Simulation summary

| Crystal | Space group | Case | Method | Remark | Result |
|---|---|---|---|---|---|
| ordered Hg₀.₅Zn₀.₅Se | Pmn2₁, no. 31 | neutral selenium self-interstitial, supercell size: 32 atoms | DFT-LDA | - | calculated gap between filled and empty levels 0.000 eV |
| Ruddlesden-Popper Sr2TiO4 | I4/mmm | (100) surface, 7.7 Å film | r2SCAN meta-GGA | - | electron affinity 1.40 eV |
| ScRh2Si | I4/mmm | (100) surface, 6.2 Å film | GGA-PBEsol | - | density of states within about 0.2 eV of the Fermi level 0.833 states/eV per atom |
| Cu₂SiTe₃ | Cc, no. 9 | - | GGA-PBEsol | - | calculated widest gap near the Fermi level 0.239 eV; calculated gap between filled and empty levels 0.239 eV |
| blue gold (AuIn₂) | - | substitutional manganese on the gold site, on 1 of 8 sublattice sites | HSE12s | doubtful: a missing or small moment may come from starting with too little spin, or none | density of states within about 0.4 eV of the Fermi level 0.308 states/eV per atom |
| W3Mo | I4/mmm | neutral Mo vacancy, 32-atom cell | GGA-PBEsol | - | density of states within about 0.4 eV of the Fermi level 0.539 states/eV per atom |
| ordered Ga₀.₃₇₅Al₀.₆₂₅P | Amm2, no. 38 | substitutional zinc on the gallium site (site 2 of 2), on 1 of 6 sublattice sites | DFT-LDA | doubtful: it includes the strain energy of another functional's geometry | substitution energy 1.09 eV |
| Pd5Se | C2/m | - | vdW-DF2 | - | density of states within about 0.2 eV of the Fermi level 0.766 states/eV per atom |
| V2W | P-3m1 | (10-10) surface, 11.0 Å film | r2SCAN meta-GGA | - | surface energy 3.12 J/m2 |
| La4Zr3O12 | R-3 | N substituting for O (4-fold site), 1 in 24 | DD-r2SCANH | doubtful | calculated widest gap near the Fermi level 2.980 eV |
| (010)-oriented PtSeTe surface | P2₁/m, no. 11 | 5.9 Å slab | r2SCAN meta-GGA | doubtful: it includes the strain energy of another functional's geometry | surface energy 0.81 J/m2 |
| (010)-oriented NiGeP₃ surface | Cc, no. 9 | 21.1 Å slab | r2SCAN meta-GGA | - | mean distance to the nearest neighbour 2.234 Å; distance between the film's outermost nuclei 19.77 Å; shortest distance between two atoms 2.093 Å |
| ordered Sn₀.₈₇₅Ge₀.₁₂₅O | P4mm, no. 99 | substitutional aluminum on the tin site (site 3 of 5), on 1 of 14 sublattice sites | revTPSS | doubtful: it includes the strain energy of another functional's geometry | substitution energy -1.20 eV |
| Lu2Si2O7 | C2/m | Cu substituting for Si, 1 in 6 | PBEsol+DMFT | - | largest lasting moment of a d shell in the paramagnet 1.722 μB; largest instantaneous moment of a d shell 1.829 μB |
| D022 VPd3 | I4/mmm | W substituting for V, 1 in 8 | PBEsol+DMFT | - | largest lasting moment of a d shell in the paramagnet 1.428 μB; largest instantaneous moment of a d shell 2.341 μB |
| Ti₉Ge₂Te₁₆ | C2/m, no. 12 | intermediate pair | r2SCAN+rVV10 | - | shortest distance between the two Ge atoms 5.599 Å |
| GaAlSe₃ | R3c, no. 161 | neutral gallium vacancy, 30-atom cell, μi = μi(pure element) | r2SCAN+D4 | doubtful: it includes the strain energy of another functional's geometry | formation energy 3.81 eV |
| MoSSe | P3m1, no. 156 | substitutional iron on the molybdenum site (next to 3 S and 3 Se), on 1 of 12 sublattice sites | DFT-LDA | - | calculated gap between filled and empty levels 0.016 eV |
| (111)-oriented Ni₂As surface | Fm3̄m, no. 225 | 12.5 Å slab | r2SCAN+rVV10 | - | surface energy 1.23 J/m2 |
| Pt₃NiAl₄ | P4/mmm, no. 123 | neutral platinum vacancy (8-fold site), 32-atom cell, μi = μi(pure element) | MACE-MPA-0 (machine-learned potential) | doubtful: it relaxed to a cell whose proportions differ from the given one's by over 8% | formation energy 1.60 eV |
| Ag₅Cu₃ | Pmm2, no. 25 | - | GGA-PBEsol | - | density of states within about 0.4 eV of the Fermi level 0.275 states/eV per atom |
| Ta2W3 | R-3m | neutral W vacancy (next to 4 Ta and 4 W), 35-atom cell | HSE06 hybrid DFT | - | density of states within about 0.4 eV of the Fermi level 0.451 states/eV per atom |
| (100)-oriented Ti₄MoN₄ surface | I4/m, no. 87 | 6.6 Å slab | r2SCAN meta-GGA | - | work function 2.92 eV |
| LaRuNiGa₂ | P4/nmm, no. 129 | - | r2SCAN meta-GGA | - | lattice constant a 4.408 Å; lattice constant c 9.346 Å |